Calculated properties

formula & case & theory & remark & result \\
\hline
nitrogen substituting for oxygen near the interface of amorphous SiO$_{2}$ on amorphous InGaZnO$_{4}$ & 1.3 Å into the amorphous InGaZnO4 from interface 1, at a site bonded to 1 Ga + 2 In & HSE06 & one site in one model; this method missed its lab check & isotropic N-14 hyperfine coupling of the atom with the most spin (charge state 0) 35.1 MHz \\
V_Ga near the interface of pseudomorphic Al$_{0.25}$Ga$_{0.75}$N on GaN(0001) & 6.1 Å into the Al0.25Ga0.75N from interface 2, the N face, (000-1), of GaN against Al0.25Ga0.75N, at a site bonded to 4 N & HSE06 & one site in one model; the defect moves or rebonds away from this site; this method missed its lab check & isotropic N-14 hyperfine coupling of the atom with the most spin (charge state +2) 54.1 MHz \\